DFT results

Sc4Ag2ZnGa (R-3m) was studied in MACE-MPA-0 (machine-learned potential) (remark: without LO-TO splitting), where its highest optical phonon frequency at Γ equals 189 cm⁻¹.
intermetallic Ti4AgAl5 (P4/mmm) was studied in DFT-PBEsol (remark: without LO-TO splitting), where its highest optical phonon frequency at Γ equals 310 cm⁻¹.
zirconium tin sulfide (ZrSnS4) (Pmc21) was studied in PET-OMAD-S+D3(BJ) (machine-learned potential) (remark: without LO-TO splitting), where its highest optical phonon frequency at Γ equals 357 cm⁻¹.
intermetallic TiNbMo4 (Cmmm) was studied in DFT-PBEsol (remark: without LO-TO splitting), where its highest optical phonon frequency at Γ equals 271 cm⁻¹.
Within PET-OMat-S (machine-learned potential), intermetallic Ti4VPd3 (P4/mmm) (remark: without LO-TO splitting) is found to have a highest optical phonon frequency at Γ of 311 cm⁻¹.
intermetallic FeSn4 (P4/mcc) was studied in MACE-MPA-0 (machine-learned potential) (remark: without LO-TO splitting), where its highest optical phonon frequency at Γ equals 164 cm⁻¹.
zirconium indium nitride (Zr4In2N) (I41/amd) was studied in SevenNet-l3i5 (machine-learned potential) (remark: without LO-TO splitting), where its highest optical phonon frequency at Γ equals 416 cm⁻¹.
AgAuTe (C2/m) was studied in DFT-r2SCAN (remark: doubtful: it relaxed to a cell whose proportions differ from the given one's by over 8%; without LO-TO splitting), where its highest optical phonon frequency at Γ equals 185 cm⁻¹.
intermetallic Pt2Pd7 (P-62m) was studied in PET-OMAD-S (machine-learned potential) (remark: without LO-TO splitting), where its highest optical phonon frequency at Γ equals 208 cm⁻¹.
Within PET-OMAD-S (machine-learned potential), intermetallic LiZrRhSn (F-43m) (remark: without LO-TO splitting) is found to have a highest optical phonon frequency at Γ of 382 cm⁻¹.
Within MACE-MPA-0 (machine-learned potential), indium manganese fluoride (InMnF3) (C2/m) (remark: not the ground state; without LO-TO splitting) is found to have a highest optical phonon frequency at Γ of 376 cm⁻¹.
YGe2NbO6 (Amm2) was studied in SevenNet-l3i5+D3(BJ) (machine-learned potential) (remark: without LO-TO splitting), where its highest optical phonon frequency at Γ equals 762 cm⁻¹.
intermetallic V8Au (I4/mmm) was studied in MACE-MPA-0 (machine-learned potential) (remark: without LO-TO splitting), where its highest optical phonon frequency at Γ equals 254 cm⁻¹.
Ti4CuSi4 (C2/m) was studied in MACE-MPA-0 (machine-learned potential) (remark: without LO-TO splitting), where its highest optical phonon frequency at Γ equals 421 cm⁻¹.
HfWSi2C4 (P3m1) was studied in DFT-PBEsol (remark: without LO-TO splitting), where its highest optical phonon frequency at Γ equals 748 cm⁻¹.
Within DFT-PBEsol, calcium gold tin nitride (Ca4AuSnN2) (Amm2) (remark: without LO-TO splitting) is found to have a highest optical phonon frequency at Γ of 465 cm⁻¹.